(2×1) dimer reconstruction of silicon (100) bearing one chemisorbed hydrogen atom on each dimer atom, reaction Si-H* + TaF5 → Si-TaF4* + HF (ligand exchange on a hydrogen-ended surface), 1.18 nm² cell | r²SCAN+rVV10 (remark: its k-points omit Γ, so the gap may be too wide) | lowest unoccupied level of the slab (after the step, with any gaseous product gone, relative to vacuum) -3.76 eV
Ge(111) surface with each topmost Ge atom bonded to one H atom, etch step (*Ge)GeCl3 + H2O(g) → *GeH + GeCl3(OH)(g) (H2O breaking the last Ge-Ge back bond), 1.25 nm² cell | HSE06-D3(BJ)//r²SCAN+rVV10 (remark: its k-points omit Γ, so the gap may be too wide) | lowest unoccupied level of the slab (after the step, with any gaseous product gone, relative to vacuum) -3.05 eV